| compound | functional | remark | intramolecular Al–Cl bond length of the adsorbed species [Å] |
|---|---|---|---|
| Al(EtCp)Cl adsorbed on Al/Ru-terminated RuAl(110) | rev-vdW-DF2 | an adsorbate's ring lies on the surface, and has nearly left its metal; some starts fell apart, so it may be short-lived | 2.15 |